gaseous Sn(NMe2)2⁻, doublet, anion of: bis(dimethylamido)tin by ωB97X-D3(BJ) → Sn Hirshfeld charge -0.14 e, Hirshfeld charge on each NMe2 ligand -0.43 e, Hirshfeld spin density on Sn 0.80, spin population per NMe2 group (Hirshfeld) 0.10
gaseous SnF2(NH2)2⁻, doublet, anion of: diamidodifluorotin by ωB97X-D3(BJ) → Sn Hirshfeld charge 0.36 e, Hirshfeld charge q(F) per atom -0.42 e, sum of Hirshfeld atomic charges within each amido ligand -0.25 e, Hirshfeld spin density on Sn 0.62, Hirshfeld N_α − N_β for each F atom 0.08, spin population on each amido ligand from Hirshfeld analysis 0.11
gaseous SnCl3(OtBu), name: (tert-butoxo)trichlorotin by ωB97X-D3(BJ) → Sn Hirshfeld charge 0.61 e, Hirshfeld charge q(Cl) per atom -0.16 e, OtBu Hirshfeld charge -0.13 e
gaseous SnMe(NMe2)3⁺, doublet, cation of: tris(dimethylamido)(methyl)tin by ωB97X-D3(BJ) → Sn Hirshfeld charge 0.69 e, net Hirshfeld charge on the Me ligand 0.00 e, lowest Hirshfeld group charge among the N(CH3)2 ligands -0.05 e, max q_Hirshfeld(NMe2 ligand) 0.41 e, Hirshfeld spin density on Sn 0.02, CH3 spin population (Hirshfeld) 0.00
gaseous SnMe3Cl, name: chlorotrimethyltin by ωB97X-D3(BJ) → Sn Hirshfeld charge 0.54 e, Hirshfeld partial charge on each Me ligand -0.09 e, Cl Hirshfeld charge -0.27 e
gaseous SnH2(PH3), name: dihydrido(phosphine)tin by ωB97X-D3(BJ) → Sn Hirshfeld charge 0.03 e, Hirshfeld atomic charge of each terminal H bound to the Sn centre -0.14 e, Hirshfeld charge of the phosphine ligand 0.25 e
gaseous Sn(vinyl)2, name: divinyltin by ωB97X-D3(BJ) → Sn Hirshfeld charge 0.35 e, Hirshfeld charge on each vinyl ligand -0.18 e
gaseous SnCl4(PMe3), name: tetrachloro(trimethylphosphine)tin by ωB97X-D3(BJ) → Sn Hirshfeld charge 0.45 e, least positive chlorine partial atomic charge (Hirshfeld) -0.22 e, highest Hirshfeld charge on any Cl atom -0.21 e, Hirshfeld charge on the trimethylphosphine ligand 0.41 e